compound; symmetry; system; functional; remark; substitutional energy [eV]
Pt2In3; P-3m1, trigonal; Ta atom occupying an In lattice site (Ta_In) (6-fold site), substituted fraction x = 1/18; r²SCAN; -; 1.09
Ag2HgGeS4; I-42m, tetragonal; O atom occupying a S lattice site (O_S), substituted fraction x = 1/16; GGA-PBEsol; -; -0.67
In7AlP2Sb6; Pm; Se substituting for P (next to 4 In), 1 in 4; MS0; doubtful: it includes the strain energy of another functional's geometry; -0.21
Hf6O; C2/m, monoclinic; S atom occupying an O lattice site (S_O), substituted fraction x = 1/4; GGA-PBEsol; -; 3.16
ecandrewsite (zinc metatitanate); -; Ag atom occupying a Ti lattice site (Ag_Ti), substituted fraction x = 1/8; GGA-PBEsol; -; 10.83
Ca2Zn3Ga4Si; C222; Sn substituting for Ga (site 3 of 3), 1 in 12; r2SCAN+SOC; doubtful: it includes the strain energy of another functional's geometry; 0.66
Ti3Nb13; Amm2, orthorhombic; Ta atom occupying a Nb lattice site (Ta_Nb) (site 3 of 7), substituted fraction x = 1/26; PET-OMat-S (machine-learned potential); -; 0.01
W2TiMoTe8; Pmm2; Sb substituting for Ti, 1 in 4; PET-MAD-S 1.6 (machine-learned potential); doubtful: it includes the strain energy of another functional's geometry; 3.71
L12 titanium trialuminide; -; Sn atom occupying a Ti lattice site (Sn_Ti), substituted fraction x = 1/8; r2SCAN+SOC; -; 3.59
chalcopyrite AgAlTe2; -; Bi atom occupying an Al lattice site, 1-in-8 replacement; LDA; doubtful: it includes the strain energy of another functional's geometry; 1.67
Nb3AuN; R-3m, rhombohedral; In atom occupying an Au lattice site (In_Au), substituted fraction x = 1/7; r2SCAN+SOC; -; 0.54
Mo3VSe8; P-6m2, hexagonal; Cr atom occupying a Mo lattice site (Cr_Mo) (site 2 of 2), substituted fraction x = 1/9; SevenNet-0 (machine-learned potential); doubtful: it includes the strain energy of another functional's geometry; 1.12